Ca migration by the vacancy mechanism in ZrB2 (P6/mmm) (on Zr's site, paired with a vacancy of Zr) was studied in r2SCAN (remark: not checked against measurements; activation energies built on it missed their lab check), where its in-plane migration barrier, (001) plane equals 5.64 eV, its upper limit on the migration energy for diffusion in all three dimensions equals 8.23 eV and its highest saddle-point energy for solute jumps, relative to the most stable solute–vacancy pair equals 3.51 eV.
Within optB86b-vdW on r2SCAN geometries, Fe diffusing by the vacancy mechanism in cubic rhodium aluminide (Pm-3m) (on Rh's site, paired with a vacancy of Rh) (remark: not checked against measurements; an upper bound; activation energies built on it missed their lab check) is found to have a barrier to long-range 3D migration of 3.79 eV and a highest saddle-point energy for solute jumps, relative to the most stable solute–vacancy pair of 3.62 eV.
Within RPBE, the Si adatom on the Mo/Si-terminated (110) surface of C11b MoSi2 (ideal cut) (remark: the same calculation in r2SCAN missed its lab check on pure metals' adatoms; this ideal face wouldn't be stable in equilibrium) is found to have a migration barrier along [-110] of 0.66 eV and a hopping barrier across [-110] of 0.66 eV.
Within r2SCAN, diffusion of the pair of substitutional B and a vacancy on Si sites along the Σ11 (113)[1-10] symmetric tilt grain boundary in fluorite NiSi2 (remark: not checked against measurements) is found to have a migration barrier along [1-10] of 1.27 eV and a migration barrier along [33-2] of 2.78 eV.
Be diffusing interstitially in orthorhombic titanium disilicide (Fddd) (axes a < b < c) was studied in r2SCAN (remark: not checked against measurements), where its migration energy along [110] equals 1.38 eV, its barrier to long-range 3D migration equals 1.67 eV and its solution energy at the highest saddle point, relative to bulk Be equals 2.28 eV.
diffusion of the O interstitial or interstitialcy along the (11-22) twin boundary in WC-type TaN was studied in r2SCAN (remark: not checked against measurements), where its migration barrier along [1-100] equals 2.54 eV, its migration barrier along [11-2-3] equals 0.49 eV, its minimum migration barrier over directions, relative to the bulk value equals -3.77 eV and its migration barrier in the easiest direction minus the bulk's, plus the segregation energy equals -7.64 eV.
Au diffusing by the vacancy mechanism in cubic ruthenium monosilicide (Pm-3m) (on Ru's site, paired with a vacancy of Ru) was studied in RPBE on r2SCAN geometries (remark: not checked against measurements; an upper bound; activation energies built on it missed their lab check), where its barrier to long-range 3D migration equals 3.57 eV and its highest saddle-point energy for solute jumps, relative to the most stable solute–vacancy pair equals 1.86 eV.
Re migration by the interstitial mechanism in TaC (Fm-3m) was studied in r2SCAN (remark: not checked against measurements), where its barrier to long-range 3D migration equals 1.02 eV and its solution energy at the highest saddle point, relative to bulk Re equals 11.58 eV.
V migration by the vacancy mechanism in MoN (Pnma) (on Mo's site, paired with a vacancy of Mo, axes b < c < a) was studied in r2SCAN (remark: not checked against measurements; the perfect host can distort, which makes this less sure; activation energies built on it missed their lab check), where its migration energy along [010] equals 2.35 eV, its upper bound on the migration barrier within the (100) plane equals 2.48 eV, its upper limit on the migration energy for diffusion in all three dimensions equals 2.92 eV and its highest saddle-point energy for solute jumps, relative to the most stable solute–vacancy pair equals 2.26 eV.
diffusion of the pair of substitutional In and a vacancy on Al sites along the Σ3 (112)[1-10] symmetric tilt grain boundary in L12 Al3Sc was studied in r2SCAN (remark: not checked against measurements), where its migration barrier along [1-10] equals 1.25 eV, its migration barrier along [11-1] equals 1.26 eV, its minimum migration barrier over directions, relative to the bulk value equals 0.11 eV and its migration barrier in the easiest direction minus the bulk's, plus the segregation energy equals -0.42 eV.
Cd diffusing by the vacancy mechanism in tetragonal dititanium nitride (P4_2/mnm) (on Ti's site, paired with a vacancy of Ti) was studied in PBEsol on r2SCAN geometries (remark: not checked against measurements; activation energies built on it missed their lab check), where its migration energy along [001] equals 2.55 eV, its upper limit on the migration energy for diffusion in all three dimensions equals 2.55 eV and its highest saddle-point energy for solute jumps, relative to the most stable solute–vacancy pair equals 0.88 eV.
Within RPBE, diffusion of the pair of substitutional B and a vacancy on Si sites along the (114)[1-10] symmetric tilt grain boundary in C11b WSi2 (remark: not checked against measurements) is found to have a migration barrier along [1-10] of 1.19 eV, a migration barrier along [22-1] of 2.42 eV, a minimum migration barrier over directions, relative to the bulk value of 0.55 eV and a migration barrier in the easiest direction minus the bulk's, plus the segregation energy of -2.18 eV.